CsBrF2 [Pnnm, #58], +0.5% (010) biaxial strain by GGA-PBEsol -> lowest optical phonon at the zone centre (negative if imaginary) 25.40 cm⁻¹, mean electronic relative permittivity 2.372, long-wavelength refractive index (mean over directions) 1.540